Calculated properties

rhombohedral KAg4NBr2 (R-3m) was studied in DFT-r2SCAN, where its formation energy equals -0.13 eV/atom.
trigonal TiV5 (P-3m1) was studied in DFT-HSE06, where its formation energy equals 0.06 eV/atom.
monoclinic MgZnZrTiN4 (P2/m) was studied in PET-MAD-S 1.6 (machine-learned potential), where its formation energy equals -1.32 eV/atom.
Within AM05, hexagonal NbTiCN (P-6m2) (remark: doubtful: it includes the strain energy of another functional's geometry) is found to have a formation energy of -0.96 eV/atom.
Within DFT-PBEsol, hexagonal PtZn2Al (P63/mmc) is found to have a formation energy of -0.52 eV/atom.
PtCu (P4mm) was studied in r²SCAN+SOC, where its formation energy equals -0.11 eV/atom.
Zr4Ti4SiGe3 (I4mm) was studied in PET-MAD-S 1.6 (machine-learned potential), where its formation energy equals -0.81 eV/atom.
Within SG4, Sr3ZnIn2 (P4/mmm) is found to have a formation energy of -0.31 eV/atom.
Sr2Mg2Au2Si3Ge (C2) was studied in AM05 (remark: doubtful: it includes the strain energy of another functional's geometry), where its formation energy equals -0.53 eV/atom.
tetragonal InAu5Al (P4/mmm) was studied in DFT (LDA) (remark: doubtful: it includes the strain energy of another functional's geometry), where its formation energy equals -0.21 eV/atom.
Within DFT-r2SCAN, Sn3SeTe2 (Immm) is found to have a formation energy of -0.30 eV/atom.
Pt7Au (Fm-3m) was studied in AM05, where its formation energy equals 0.03 eV/atom.